First-principles data

Within rev-vdW-DF2, NiMnTe2 [R3m] is found to have a unit-cell edge length a of 3.933 Å, a cell length c of 20.71 Å, a density of 6.625 g/cm3, a nearest-neighbor distance averaged over all atoms of 2.559 Å and a mean interlayer distance of 6.903 Å.

A substitutional K impurity at the Ba site in Mn2BaSb2 [I4/mmm] (1 out of 5) was studied in DFT (PBEsol), where its unit-cell edge length a equals 4.259 Å, its cell length c equals 13.91 Å, its mean distance between the dopant and its 8 nearest neighbours equals 3.569 Å and its change in cell volume per atom equals -0.187 %.